Computed values

A surface Ru atom (bonded to 9 Ru, and to C of the adsorbate; level with the adsorbate-free surface's top heavy atom) beside intact adsorbed CF3 on bare Ru(0001) (coverage 0.99 per nm²) was studied in PBEsol ΔSCF on r²SCAN+rVV10 geometries (remark: its lab check passed, but had no case like this), where its binding energy E_b of the ruthenium 3d5/2 level with respect to the Fermi energy after calibration to one experimental line equals 279.76 eV and its Ru 3d5/2 binding energy shift relative to the substrate peak equals -0.23 eV. A surface Ru atom (bonded to H, 6 Al and 4 Ru; level with the adsorbate-free surface's top heavy atom; one of 2 alike) beside reacted Ru(EtCp)2 (split into C14H17Ru (on Al and Ru) and H (on Ru)) on bare RuAl(110) (coverage 1.00 per nm²) was studied in PBEsol ΔSCF on r²SCAN+rVV10 geometries (remark: its lab check passed, but had no case like this; its calibration, in a metal, may not carry over; other products may be lower), where its binding energy E_b of the ruthenium 3d5/2 level with respect to the Fermi energy after calibration to one experimental line equals 278.61 eV.